At the harmonic transition-state theory on rev-vdW-DF2 level, the reaction HCOOH* → COOH* + H* on Mo(110) precovered with 6.2 O per nm² (1.12 nm² cell) (remark: this method missed its lab check on clean surfaces' barriers; the barrier may be too high, as the path starts above the reactants' lowest state; the layer rearranges into a higher form than its reference, and a lower one may exist; any barrier to entering the layer is left out) shows a common logarithm of the reaction probability per surface collision from the gas phase at 300 °C, layer blocking not included of 0.0.
According to harmonic transition-state theory on r2SCAN+rVV10//rev-vdW-DF2, SiH(ads) → H(ads) + Si(ads) over Rh(111) at 7.9 nm⁻² CO precoverage (lateral cell area: 1.01 nm²) (remark: the same calculation in rev-vdW-DF2 missed its lab check on clean surfaces' barriers; the barrier may be too high, as the path starts above the reactants' lowest state; the slab's lower magnetic state isn't used) has a lg(k_fwd/s⁻¹) at 200 °C of 7.4, a lg(k_fwd/s⁻¹) at 300 °C of 8.4, a lg(k_fwd/s⁻¹) at 400 °C of 9.2 and a log₁₀(k_−1/s⁻¹), reverse step, per site with θ = 1 for each reacting adsorbate, T = 300 °C of 9.7.
According to ωB97M-V/SMD//B3LYP-D4, the third intermediate in the aqueous cleavage of the Si-Sn bond of SiH2(OH)-SnH3 (a cluster model of SiGeSn) by HF (3 further explicit waters, etchant at 1 mol/L, associative path; at this point: with the bond broken and a new group on the center) has a charge of the central Si in Knizia's intrinsic atomic orbital scheme of 1.45 e, a charge of the departing Sn atom in the intrinsic atomic orbital basis of -0.03 e and a Si-F Wiberg bond order (new bond) of 0.59.
At the r2SCAN+rVV10 level, Ga/Nb co-substituted Pca2₁ ZrO₂ (Ga on 6.25% of cation sites, Nb on 6.25% of cation sites) (cell relaxed to zero stress, single Zr₂₈Ga₂Nb₂O₆₄ SQS, all units switched together through Pbcm, oxygen penetrating the cation planes) shows a mean anion displacement relative to the cations of 0.754 Å and an average dynamical charge per anion along the switching path of -2.02 e.